Within PET-OMat-S+D3(BJ) (machine-learned potential), the neutral V_Se defect (site 2 of 6) in ordered SnS₀.₈Se₁.₂ (space group P3m1) (45-site supercell, all Δμ = 0 relative to the elemental phases) is found to have a formation energy of 1.32 eV.